Formula, System, Method, Remark, pre-recoil Bader charge Q_B of the Ge that receives the kick [e], pre-recoil average Bader net charge of the germanium atoms bonded to it [e]
"initially bare Ge(100), with buckled dimers (p(2×2)), then modified (added F: 15.6 per nm²)", "recoil ejection of GeF3 from the surface, kick along the outward normal to the group GeF3 as a whole, which has 1 Ge-Ge bond to the surface and whose Ge lies 1.12 Å below the highest atom, 1.28 nm² cell at 0 K", DFT-r2SCAN, Bader's method divides the host's own bonds unreliably, 1.82, 0.15